| Compound | Space group | Case | Theory | Remark | Result |
|---|---|---|---|---|---|
| As1 Bi1 Ga1 In1 | R3m | neutral As antisite on the Bi site (As(Bi)), 28-atom supercell, referenced to the pure elements | PW91 | doubtful: it includes the strain energy of another functional's geometry | formation energy -0.56 eV |
| Ag1 Sb3 Ta2 | P4̄m2 | Pt substitutional on Ag (Pt(Ag)), 1 out of 4 | PBE | - | density of states within about 0.4 eV of the Fermi level 0.514 states/eV per atom |
| ordered Sn₀.₅Ge₀.₅O₂ | Cmmm | - | MACE-MPA-0 (machine-learned potential) | - | bulk modulus 190 GPa |
| Pb2 Se2 Sn1 Te1 | Imm2 | (0 1 0) surface, thickness t = 9.3 Å | HSE06@PBE | - | electron affinity 3.64 eV |
| As1 B6 P4 Sb1 | C222 | - | PBEsol | - | mean electron effective mass 0.34 m_e |
| Ni1 S2 Ti1 | Imm2 | (0 1 0) surface, thickness t = 5.6 Å | LDA | - | density of states within about 0.2 eV of the Fermi level 1.099 states/eV per atom |
| ordered Sn₀.₅Ge₀.₂₅Si₀.₂₅O₂ | Pmmm | - | PBE | - | theoretical band gap 0.94 eV |
| InAlSb2 | R3m | (11-20) surface, 4.5 Å film | MS2 | - | electron affinity 3.71 eV |
| Ga6TeS2Se3 | P321 | - | PET-OMAD-S+D3(BJ) (machine-learned potential) | - | formation energy -0.54 eV/atom |
| Bi2 Ge1 Te4 | R3̄m | nanosheet, number of layers: 2 | r²SCAN+rVV10 | - | electron affinity 4.15 eV |
| Ag1 Al3 Cu1 | P3m1 | - | PBEsol | - | elastic constant C33 186.2 GPa; elastic constant C44 28.29 GPa |
| WCrSi4 | Cmmm | (100) surface, 6.7 Å film | PET-OMat-S (machine-learned potential) | - | surface energy 1.94 J/m2 |